Task: estimate the PBEsol result for the (1 1 0) facet of L10 NiPd in No. 123 (slab thickness = 5.7 Å).
Answer: surface energy σ 2.12 J/m²

Q: What does LDA give for the (112̄0) facet of CaCN₂ in No. 166 (slab thickness = 7.4 Å)?
A: The EA is 1.51 eV.

Task: estimate the PBEsol result for the (0 1 0) facet of orthorhombic CsPbBr₃ in No. 62 (slab thickness = 6.8 Å).
Answer: average nearest-neighbor distance ⟨dNN⟩ 2.980 Å, extent of the slab's atomic coordinates along the surface normal 7.105 Å and shortest interatomic distance d_min 2.784 Å

Q: What does r²SCAN give for CdHgSSe in No. 160?
A: The E_f is -0.49 eV atom⁻¹.

Q: What does MACE-MPA-0 (machine-learned potential) give for Ag in Fm-3m?
A: The shear modulus (VRH average) is 26.23 GPa, the Young's modulus E in the Hill approximation is 71.15 GPa, the elastic stiffness coefficient c11 is 100.3 GPa, the elastic stiffness coefficient c12 is 73.51 GPa and the elastic stiffness coefficient c44 is 40.99 GPa.
In the lab, it shows a shear modulus of 28 GPa (approximate), a Young's modulus of 80 GPa (bulk), a C11 of 124 GPa (fcc, 298 K), a C12 of 91.5 GPa (single crystal, 293 K, ultrasonic) and a C44 of 45.4 GPa (fcc, single crystal, 298 K, adiabatic).

Task: estimate the PBEsol+U result for Li₄H₃O₃Br in No. 11.
Answer: theoretical widest gap in the density of states around EF 4.532 eV and theoretical occupied-unoccupied gap 4.532 eV

Q: What does PBE give for the neutral H interstitial in In₅GaN₆ (indium gallium nitride) in No. 156 (vs. pure elements, 36 atoms/cell)?
A: The E_form is 0.29 eV.

Q: What does PBE+D3(BJ) give for a two-dimensional structure of InGaSSe in No. 160 (4-layer slab) (remark: doubtful)?
A: The E_vac − E_VBM is 5.56 eV.

Task: estimate the PW91 result for a Na dopant on a Ba site in Ba₂HfZrO₆ (barium hafnium zirconium oxide) in No. 123 (substituted fraction x = 1/6) (remark: doubtful: it includes the strain energy of another functional's geometry).
Answer: substitution energy E_sub 4.82 eV

Q: What does AM05 give for the (1 1 0) facet of quaternary Heusler VFeCoAl in No. 216 (slab thickness = 8.0 Å)?
A: The electron work function is 4.46 eV.

Task: estimate the r²SCAN result for a neutral B vacancy (site 2 of 4) in B₆P₅N in No. 8 (periodic cell with 36 atoms) (remark: doubtful: the result may have an error that comes from the set-up or the analysis).
Answer: mean outward displacement of first-shell atoms from the defect site 0.337 Å

Q: What does PW91 give for the (112̄0) facet of Ge₃Si in No. 156 (7.9 Å thick hydrogen-passivated film) (remark: doubtful: it includes the strain energy of another functional's geometry)?
A: The E_surf with the bulk solid and H₂ molecules as reference states is 0.284 J/m².

Task: estimate the RPBE+D3 result for the (11-20) surface of Ag2BrI in R3m (4.5 Å film).
Answer: E_vac − E_VBM 5.23 eV

Task: estimate the PBEsol result for the (110) surface of zinc-blende SiGe in F-43m (15.7 Å film, hydrogen-capped).
Answer: theoretical Eg 0.77 eV
Experimentally, Si0.5Ge0.5 (alloy, amorphous) has an optical gap of 1.43 eV (film, hydrogenated a-Si,Ge:H, about 50 at.% Ge, magnetron sputtered, Tauc plot).

Q: What does PET-OMat-S (machine-learned potential) give for the neutral H interstitial in W₃Mo₂ intermetallic in No. 139 (W-rich environment, 25 atoms per supercell)?
A: The E_form is 0.53 eV.

Q: What does r2SCAN+D3(BJ) give for 1T-TiSe₂?
A: The mean density of states in a window of roughly ±0.4 eV centred on EF is 0.237 states/eV per atom.

Task: estimate the PBEsol result for CaGeN2 in I-42d.
Answer: theoretical widest gap in the density of states around EF 2.775 eV and theoretical occupied-unoccupied gap 2.775 eV

Task: estimate the PBEsol result for the (112̄0) facet of RuCoSi₂Sb₂ in No. 160 (slab thickness = 8.3 Å).
Answer: average nearest-neighbor distance ⟨dNN⟩ 2.369 Å, extent of the slab's atomic coordinates along the surface normal 8.022 Å and shortest interatomic distance d_min 2.229 Å

Task: estimate the LDA result for the (112̄0) facet of GaAlN₂ (gallium aluminum nitride) in No. 156 (slab thickness = 4.8 Å).
Answer: E_vac − E_VBM 5.76 eV

Task: estimate the WC result for HfTiSi₂O₈ in No. 119.
Answer: E_f -3.22 eV atom⁻¹

Task: estimate the PBEsol result for TaMo2ReS4Te4 in Pm.
Answer: mean density of states in a window of roughly ±0.4 eV centred on EF 0.318 states/eV per atom

Q: What does PBE+D3 give for the (0 1 0) facet of Ge₂N₂O in No. 36 (slab thickness = 8.7 Å)?
A: The EA is 4.78 eV.

Task: estimate the HSE06@PBE result for Cd₆Te₄SSe in No. 8.
Answer: theoretical Eg 1.32 eV

Task: estimate the LDA result for an As dopant on a S site in a sheet of TiSSe (25% As-doped) (remark: doubtful: the average over energy may be far from the value at the Fermi level itself, and can even change the other way).
Answer: mean density of states in a window of roughly ±0.4 eV centred on EF 0.332 states/eV per atom